DFT results

We ran ωB97M-V//ωB97X-D3(BJ) on gaseous TiCl2(hfac) (name: dichloro(hexafluoroacetylacetonato)titanium) (remark: not checked against measurements; spin-contaminated) and found that its adiabatic electron affinity is 3.01 eV.
We ran ωB97M-V//ωB97X-D3(BJ) on gaseous SbCl(OSiMe3) (name: chloro(trimethylsiloxo)antimony) (remark: not checked against measurements) and found that its adiabatic electron affinity is 1.56 eV.
We ran r2SCAN-D4//ωB97X-D3(BJ) on gaseous Zr(O)H2 (name: dihydridooxozirconium) and found that its adiabatic electron affinity is 1.44 eV.
We ran ωB97M-V//ωB97X-D3(BJ) on gaseous MnCp(CO)(SMe2) (name: carbonyl(cyclopentadienyl)(dimethyl sulfide)manganese) (remark: not checked against measurements; a ground state's spin is unsure; spin-contaminated) and found that its adiabatic electron affinity (the anion is in loosely held pieces) is 0.23 eV and its anion vertical detachment energy (the anion is in loosely held pieces) is 1.10 eV.
We ran ωB97M-V//ωB97X-D3(BJ) on gaseous HfO (name: hafnium monoxide) (remark: includes a large, rough spin-orbit shift) and found that its adiabatic electron affinity is 0.52 eV.
We ran B2GP-PLYP-D3(BJ)//ωB97X-D3(BJ) on gaseous NbCl5(NCMe) (name: (acetonitrile)pentachloroniobium) (remark: not checked against measurements; the ion may have a lower form) and found that its adiabatic electron affinity (the anion is in loosely held pieces) is 2.69 eV.
We ran ωB97M-V//ωB97X-D3(BJ) on gaseous ZrH3 (name: zirconium trihydride) (remark: a ground state's spin is unsure) and found that its adiabatic electron affinity is 0.72 eV.
When gaseous Zr(OMe)3(NHMe2) (name: (dimethylamine)trimethoxozirconium) is calculated with ωB97M-V//ωB97X-D3(BJ) (remark: not checked against measurements; the ion is at best metastable), the adiabatic electron affinity is -0.11 eV.
When gaseous MoCp(CO)3 (name: tricarbonyl(cyclopentadienyl)molybdenum) is calculated with B2GP-PLYP-D3(BJ)//ωB97X-D3(BJ) (remark: this method's mean absolute error is over its lab check's limit), the adiabatic electron affinity is 2.71 eV.
We ran ωB97M-V//ωB97X-D3(BJ) on gaseous MoCl4(hmds) (name: (bis(trimethylsilyl)amido)tetrachloromolybdenum) (remark: not checked against measurements) and found that its adiabatic electron affinity is 3.51 eV.
We ran PBE0-D3(BJ)//ωB97X-D3(BJ) on gaseous SeMe(tBu) (name: (tert-butyl)(methyl)selenium) (remark: not checked against measurements; the ion is at best metastable) and found that its adiabatic electron affinity (the anion is in loosely held pieces) is -0.42 eV and its anion vertical detachment energy (the anion is in loosely held pieces) is 1.86 eV.
We ran B2GP-PLYP-D3(BJ)//ωB97X-D3(BJ) on gaseous Ti(O)H2 (name: dihydridooxotitanium) (remark: this method's mean absolute error is over its lab check's limit) and found that its adiabatic electron affinity is 1.54 eV.